First-principles data

Calculations on Li4CuNF2 (Immm) with PBEsol (remark: doubtful) yield an average high-frequency dielectric constant of 4.731 and a polarization-averaged long-wavelength refractive index of 2.175. With PBEsol, we obtain for SrBi2SnO6 (strontium bismuth tin oxide) (R3) an average high-frequency dielectric constant of 5.693, a polarization-averaged long-wavelength refractive index of 2.386 and an extraordinary minus ordinary refractive index of -0.087. Calculations on Rb2SrMgSb2 (rubidium strontium magnesium antimonide) (P-4m2) with AK13 yield an average high-frequency dielectric constant of 5.266 and a polarization-averaged long-wavelength refractive index of 2.295. Calculations on K2SrSnTe4 (potassium strontium tin telluride) (I-42m) (uniaxial [100] strain of -0.75%) with r2SCAN (remark: doubtful) yield an average high-frequency dielectric constant of 5.967 and a polarization-averaged long-wavelength refractive index of 2.443. With PBEsol, we obtain for ordered Zn0.75Cd0.25S0.5Se0.5 (Cm) (remark: doubtful) an average high-frequency dielectric constant of 6.708 and a polarization-averaged long-wavelength refractive index of 2.590. With PBEsol, we obtain for RbBaSrO6Cl (R3m) (remark: doubtful) an average high-frequency dielectric constant of 3.610 and a polarization-averaged long-wavelength refractive index of 1.900. Calculations on Cd3Zn3S4Se2 (P3m1) with PBEsol (remark: doubtful) yield an average high-frequency dielectric constant of 6.594 and a polarization-averaged long-wavelength refractive index of 2.568. Calculations on ordered Ba0.5Sr1.5MgAs1.5P0.5 (Cm) with PBEsol (remark: doubtful) yield an average high-frequency dielectric constant of 8.962 and a polarization-averaged long-wavelength refractive index of 2.994. With PBEsol, we obtain for Cu2GaBTe4 (I-4) (+1% [100] uniaxial strain, lateral dimensions fixed) (remark: doubtful) an average high-frequency dielectric constant of 13.28 and a polarization-averaged long-wavelength refractive index of 3.644. With r2SCAN, we obtain for SrSn2S3 (strontium tin sulfide) (C2/m) (remark: doubtful: the cells may differ in a second way, such as a distortion that only some of them made, so their differences needn't come from the stated change) an average high-frequency dielectric constant of 12.77. Calculations on Cs3NaS (cesium sodium sulfide) (Pm-3m) with SOGGA (remark: doubtful) yield an average high-frequency dielectric constant of 8.444 and a polarization-averaged long-wavelength refractive index of 2.906. With r2SCAN+D3(BJ)-ATM, we obtain for SrClBr (R-3m) an average high-frequency dielectric constant of 2.931, a polarization-averaged long-wavelength refractive index of 1.712 and an extraordinary minus ordinary refractive index of 0.000.